Q: What does one-shot HSE06 on r²SCAN+rVV10 orbitals and geometries give for a free-standing (011) film of 8 cation layers cut from polar orthorhombic (Pca21) ZrO2 (polar axis c, with 1 × (O replaced by 2 Cl) on each face per 38 Å² cell, faces named by its polarization as cut) (remark: not checked against measurements; the film left that phase as it relaxed, and what it became depends on the search; the k-mesh can miss a band edge)?
A: The IE (positive polar face) is 8.92 eV, the ionization potential of the negatively polarized surface is 8.92 eV, the E<sub>ea</sub> (positively polarised face) is 3.79 eV, the P− surface electron affinity is 3.78 eV and the calculated energy gap (counting any surface states) is 5.14 eV.